First-principles data

r2SCAN meta-GGA run on orthorhombic CuI2Rb3 (space group Immm) (remark: doubtful) finished: mean electron mass = 1.13 m_e
r2SCAN meta-GGA run on Cs2Ba2AsSb (space group P4mm), at 0.5 GPa (remark: without LO-TO splitting) finished: top optical phonon = 121 cm-1
DFT (PBEsol) run on trigonal Au2CuPt3 (space group P-3m1), -1.5% strain applied along the [1-100] axis finished: density of states within about 0.2 eV of the Fermi level = 0.534 states/eV per atom, energy relative to the unstrained cell = 2.562 meV/atom, uniaxial stress, positive in tension = -3.727 GPa
optB86b-vdW run on tetragonal AuCaPt2Y2 (space group I4mm) (remark: doubtful: it includes the strain energy of another functional's geometry) finished: energy of formation = -1.1 eV/atom